{"formula": "Th(SO4)2·9H2O", "sg": "P21/m, #11", "xc": "r2SCAN+rVV10", "main component Vzz of the EFG tensor at Th [×10²¹ V/m²]": 8.56, "ηQ(Th)": 0.32, "size of the Th NMR quadrupolar coupling CQ [MHz]": 644, "highest nuclear quadrupole resonance frequency of thorium [MHz]": 190, "main component Vzz of the EFG tensor at S [×10²¹ V/m²]": 1.15, "ηQ(S)": 0.60}
{"formula": "BaCuS3", "sg": "P21, #4", "xc": "r2SCAN+rVV10", "size of the Cu NMR quadrupolar coupling CQ [MHz]": 24.4, "highest nuclear quadrupole resonance frequency of copper [MHz]": 12.2}